Simulation summary

HSE06 gives PdBiSb (P213, No. 198) a calculated band gap Eg of 0.00 eV.
r²SCAN gives Sr2CdTcO6 (P-1, No. 2) a calculated band gap Eg of 0.00 eV.